We ran HSE06 on SnCuPtMg in #216 and found that its bulk modulus is 117 GPa.

We ran LDA on Na2Rb2SeTe in #99 and found that its bulk modulus is 23 GPa.

When InZnTlI2Br4 in #5 is calculated with rev-vdW-DF2, the bulk modulus is 19 GPa.

We ran PBEsol on rock-salt thorium mononitride and found that its bulk modulus is 193 GPa. When it is measured, the bulk modulus is 175 GPa (298 K).

When Mg2Cd2SSe3 in #156 is calculated with PBEsol, the bulk modulus is 52 GPa.

We ran PBEsol on SrPtAl2 in R3m and found that its bulk modulus is 67 GPa.

We ran PBEsol on Ni2Pt2V in #12 and found that its bulk modulus is 261 GPa.

We ran PBEsol on Li2KCsTe2 in #99 and found that its bulk modulus is 17 GPa.